First-principles data

Ag12Au3In (space group P4/mmm) by r2SCAN → unscreened intraband plasma energy 7.42 eV, lowest bare plasma energy over all polarisations 7.24 eV, localised surface plasmon Q factor (−ε_1/ε_2) for 633 nm light 3.9, solar-weighted absorptance of an optically thick sample 12 %, luminous transmittance of a 10 nm thick film 48 %, energy width ΔE of the hyperbolic window 0.00 eV
orthorhombic SrRh5P3 (space group Cmcm) by r2SCAN → unscreened intraband plasma energy 2.05 eV, lowest bare plasma energy over all polarisations 1.88 eV, lowest plasmon energy 17.54 eV, solar-weighted absorptance of an optically thick sample 46 %, luminous transmittance of a 10 nm thick film 21 %, energy width ΔE of the hyperbolic window 0.00 eV